First-principles data

We ran rev-vdW-DF2//r2SCAN+rVV10 on the reaction O-[C2H6ClSi]* + Ru(EtCp)2 → O-Ru(EtCp)* + [C2H6ClSi]EtCp (Ru(EtCp)2 = bis(ethylcyclopentadienyl)ruthenium) at a full inhibitor layer of dichlorodimethylsilane (bound by SiMe2Cl2 + H* → SiC2H6Cl* + HCl; 2.8 per nm²) on amorphous SiO2 with 4.1 OH per nm² (1.45 nm² cell) (remark: not checked against measurements; from a constrained structure, not a true saddle; one patch of a glass that a learned potential made; the slab has a lower form) and found that its transition-state energy (relative to the separated reactants) is 4.32 eV and its activation barrier (from the adsorbed state) is 4.88 eV.

We ran optB88-vdW//r2SCAN+rVV10 on the reaction HfCl4 → HfCl4* (between the inhibitors) at a full inhibitor layer of butanal (bound by butanal → C4H7O* + ½ H2; 3.8 per nm²) on clean Ru(0001) (A = 1.57 nm² per cell) (remark: not checked against measurements; the inhibitors move aside, over an unknown barrier; the top may be a constrained point on the way into the layer) and found that its transition-state energy (relative to the separated reactants) is -0.56 eV and its activation barrier (from the adsorbed state) is 0.04 eV.

When the reaction [C5H7O2]* + Ru(EtCp)2 → EtCp* + [C5H7O2]Ru(EtCp)* (Ru(EtCp)2 = bis(ethylcyclopentadienyl)ruthenium) at a full inhibitor layer of acetylacetone (enol) (bound by Hacac + OH* → C5H7O2* + H2O; 2.8 per nm²) on OH-covered wurtzite CoO(0001) (5.7 bridging OH/nm²) as a model for the native oxide on Co (A = 1.40 nm² per cell) is calculated with r2SCAN+rVV10 (remark: not checked against measurements; a structure isn't fully relaxed; from a constrained structure, not a true saddle), the transition-state energy (relative to the separated reactants) is 5.82 eV and the activation barrier (from the adsorbed state) is 6.63 eV.

When the reaction MoO2Cl2 → MoOCl2* + O* at a full inhibitor layer of ethanol (bound by EtOH → C2H5O* + H*; 5.1 per nm²) on bare C54-TiSi2(001) slab (A = 1.57 nm² per cell) is calculated with r2SCAN+rVV10 (remark: not checked against measurements; from a constrained structure, not a true saddle; the inhibitors move aside, over an unknown barrier; the slab has a lower form; the top may be a constrained point on the way into the layer), the transition-state energy (relative to the separated reactants) is -0.29 eV and the shift of the transition-state energy by the inhibitor (inhibited less uninhibited surface, each at its best site) is 5.04 eV.

We ran optB88-vdW//r2SCAN+rVV10 on the reaction Ru(EtCp)2 → C14H17Ru* + H* (by C-H scission; Ru(EtCp)2 = bis(ethylcyclopentadienyl)ruthenium) at a full inhibitor layer of 3-hexyne (bound by hexyne → C6H9* + ½ H2; 2.7 per nm²) on bare Cu(111) (1.48 nm² cell) (remark: not checked against measurements; an unconfirmed saddle; the inhibitors move aside, over an unknown barrier) and found that its transition-state energy (relative to the separated reactants) is 1.11 eV, its activation barrier (from the adsorbed state) is 1.91 eV and its shift of the transition-state energy by the inhibitor (inhibited less uninhibited surface, each at its best site) is 0.93 eV.

When the reaction N-H* + TiCl4 → N-TiCl3* + HCl at a full inhibitor layer of acetylacetone (enol) (bound by Hacac + NH2* → C5H7O2* + NH3; 3.4 per nm²), less one molecule per cell, on amorphous Si3N4 with 4.3 NH2 and 4.3 NH per 100 Å² of surface (A = 1.16 nm² per cell) is calculated with r2SCAN+rVV10 (remark: not checked against measurements; its edge-sharing tetrahedra may be unusually reactive; one patch of a glass that a learned potential made; the slab has a lower form), the transition-state energy (relative to the separated reactants) is 0.89 eV, the activation barrier (from the adsorbed state) is 2.02 eV, the reaction energy (from the separated reactants to the adsorbed products) is 0.76 eV and the reaction energy (from the separated reactants to the separated products) is 0.50 eV.

When the reaction O-H* + HfCpCl3 → O-HfCl3* + CpH (HfCpCl3 = trichloro(cyclopentadienyl)hafnium) at a full inhibitor layer of (dimethylamino)trimethylsilane (bound by SiMe3(NMe2) + H* → SiC3H9* + C2H7N; 2.5 per nm²) on amorphous HfO2 with 6.7 OH per nm² (1.19 nm² cell) is calculated with rev-vdW-DF2//r2SCAN+rVV10 (remark: not checked against measurements; one patch of a glass that a learned potential made), the transition-state energy (relative to the separated reactants) is 1.19 eV, the activation barrier (from the adsorbed state) is 1.83 eV, the shift of the transition-state energy by the inhibitor (inhibited less uninhibited surface, each at its best site) is 2.10 eV, the reaction energy (from the separated reactants to the adsorbed products) is 0.06 eV and the reaction energy (from the separated reactants to the separated products) is -0.08 eV.

When the reaction Mo(PhEt)2 → C16H19Mo* + H* (by C-H scission, on the surface's metal atoms; Mo(PhEt)2 = bis(ethylbenzene)molybdenum) on TiN(100) (clean surface) (A = 1.16 nm² per cell) is calculated with r2SCAN+rVV10 (remark: this method missed its lab check on barriers; a structure isn't fully relaxed; crowded by its periodic images), the transition-state energy (relative to the separated reactants) is -0.07 eV.

We ran HSE06-D3(BJ)//r2SCAN+rVV10 on the reaction O-H* + HfCl4 → O-HfCl3* + HCl at a full inhibitor layer of 3-hexyne (bound by hexyne + H* → C6H11*; 2.7 per nm²), less one molecule per cell, on amorphous TiO2 surface bearing 4.1 OH groups per nm² (A = 1.46 nm² per cell) (remark: not checked against measurements; an unconfirmed saddle; one patch of a glass that a learned potential made) and found that its transition-state energy (relative to the separated reactants) is -1.35 eV, its activation barrier (from the adsorbed state) is 1.07 eV and its shift of the transition-state energy by the inhibitor (inhibited less uninhibited surface, each at its best site) is 0.32 eV.

We ran rev-vdW-DF2 on r2SCAN+rVV10 geometries on the reaction Si-H + NH3 → Si-NH2 + H2 of one molecule with one Si-H bond in hydrogenated a-SiCN containing 39 atom % H (Si36N22C28H54 supercell) (one representative 1.49 Å bond, attacked Si coordinated by 2 H and 2 C, leaving H by 1 Si) (remark: barely checked against measurements; the glass is a bond-switching model; probably about 0.2 eV too low, to judge by coupled cluster on molecules; includes a lasting rearrangement of the glass) and found that its transition-state energy (relative to the free gas and the empty glass) is 1.79 eV.

We ran HSE06-D3(BJ)//r2SCAN+rVV10 on the reaction SiH3CH3(g) → SiH2CH3* + H* (dissociative adsorption) at the two atoms of the upper terrace's last dimer (bare Si and bare Si) on clean, stepped (001) surface of silicon (2×1, SB steps, rebonded edge) (A = 4.73 nm² per surface cell) (remark: r2SCAN+rVV10 missed its lab check on barriers; the steps were kept buckled, though a level form with spins is lower in some methods) and found that its transition-state energy (relative to the separated reactants) is -0.33 eV and its reverse barrier is 1.97 eV.

When the reaction Hf(NMe2)4 → Hf(NMe2)3* + NMe2* (Hf(NMe2)4 = tetrakis(dimethylamido)hafnium) at a full inhibitor layer of methanesulfonic acid (bound by MeSO3H → CH3SO3* + ½ H2; 6.1 per nm²), less one molecule per cell, on clean W(110) (A = 1.48 nm² per cell) is calculated with r2SCAN+rVV10 (remark: not checked against measurements; a lower path may exist; from a constrained structure, not a true saddle; the inhibitors move aside, over an unknown barrier), the transition-state energy (relative to the separated reactants) is 2.67 eV and the shift of the transition-state energy by the inhibitor (inhibited less uninhibited surface, each at its best site) is 6.25 eV.

When the reaction O-[C4H12NSi]* + Ru(EtCp)2 → O-Ru(EtCp)* + [C4H12NSi]EtCp (Ru(EtCp)2 = bis(ethylcyclopentadienyl)ruthenium) at a full inhibitor layer of bis(dimethylamino)dimethylsilane (bound by SiMe2(NMe2)2 + H* → SiC4H12N* + C2H7N; 3.1 per nm²) on amorphous Ta2O5 with 4.7 OH per nm² (1.27 nm² cell) is calculated with rev-vdW-DF2//r2SCAN+rVV10 (remark: not checked against measurements; from a constrained structure, not a true saddle; one patch of a glass that a learned potential made; the slab has a lower form), the transition-state energy (relative to the separated reactants) is 5.35 eV and the activation barrier (from the adsorbed state) is 5.89 eV.

We ran rev-vdW-DF2//r2SCAN+rVV10 on the reaction O-H* + HfCl4 → O-HfCl3* + HCl at a full inhibitor layer of butanethiol (bound by BuSH + OH* → C4H9S* + H2O; 5.2 per nm²) on amorphous InGaZnO4 surface bearing 6.9 OH groups per nm² (A = 1.16 nm² per cell) (remark: not checked against measurements; a higher saddle may lie on the way; from a constrained structure, not a true saddle; one patch of a glass that a learned potential made; the slab has a lower form; the true top may be higher) and found that its transition-state energy (relative to the separated reactants) is 0.84 eV, its activation barrier (from the adsorbed state) is 1.03 eV and its shift of the transition-state energy by the inhibitor (inhibited less uninhibited surface, each at its best site) is 2.28 eV.

We ran r2SCAN+rVV10 on the reaction O-H* + Ru(EtCp)2 → O-Ru(EtCp)* + EtCpH (Ru(EtCp)2 = bis(ethylcyclopentadienyl)ruthenium) at a full inhibitor layer of acetylacetone (enol) (bound by Hacac + OH* → C5H7O2* + H2O; 3.6 per nm²), less one molecule per cell, on amorphous Al2O3 surface bearing 7.2 OH groups per nm² (A = 1.11 nm² per cell) (remark: not checked against measurements; an unconfirmed saddle; one patch of a glass that a learned potential made; the slab has a lower form) and found that its transition-state energy (relative to the separated reactants) is 2.12 eV, its activation barrier (from the adsorbed state) is 2.88 eV and its shift of the transition-state energy by the inhibitor (inhibited less uninhibited surface, each at its best site) is 1.25 eV.

We ran optB88-vdW//r2SCAN+rVV10 on the reaction [C5H7O2]* + Hf(NMe2)4 → NMe2* + [C5H7O2]Hf(NMe2)3* (Hf(NMe2)4 = tetrakis(dimethylamido)hafnium) at a full inhibitor layer of acetylacetone (enol) (bound by Hacac → C5H7O2* + ½ H2; 2.7 per nm²) on clean Co(0001) (A = 1.47 nm² per cell) (remark: not checked against measurements; a higher saddle may lie on the way; an unconfirmed saddle) and found that its transition-state energy (relative to the separated reactants) is 1.41 eV and its activation barrier (from the adsorbed state) is 2.31 eV.

We ran rev-vdW-DF2//r2SCAN+rVV10 on the reaction [C6H17N2Si]* + MoO2(acac)2 → acac* + [C6H17N2Si]MoO2(acac)* (MoO2(acac)2 = bis(acetylacetonato)dioxomolybdenum) at a full inhibitor layer of bis(dimethylamino)dimethylsilane (bound by SiMe2(NMe2)2 → SiC6H17N2* + ½ H2; 2.0 per nm²) on clean Mo(110) (A = 1.54 nm² per cell) (remark: not checked against measurements; from a constrained structure, not a true saddle) and found that its transition-state energy (relative to the separated reactants) is 2.97 eV.

We ran PBE0-D3(BJ) on r2SCAN+rVV10 geometries on the reaction Si-OH + H2 → Si-H + H2O of one molecule with one Si-OH bond in amorphous SiO2 with one OH group per six Si atoms (Si36O75H6 model) (3 typical bonds, averaged) (remark: barely checked against measurements; the glass is a bond-switching model; probably about 0.2 eV too low, to judge by coupled cluster on molecules) and found that its transition-state energy (relative to the free gas and the empty glass) is 2.27 eV and its activation barrier (from the molecule's lowest state beside the bond) is 2.28 eV.

We ran r2SCAN+rVV10 on the reaction Hf-O + NH3 → Hf-NH2 + H-O of one molecule with one Hf-O bond in amorphous-phase HfSiO4 (for one 1.93 Å Hf–O bond chosen for its low-energy transition state, attacked Hf coordinated by 6 O, leaving O by 2 Hf, Hf–O–Hf angle 144°) (remark: barely checked against measurements; a learned potential made the glass; other bonds change too; probably about 0.2 eV too low, to judge by coupled cluster on molecules; the search is unsure in glasses with a metal; the attacked bond doesn't fully break) and found that its transition-state energy (relative to the free gas and the empty glass) is -0.29 eV.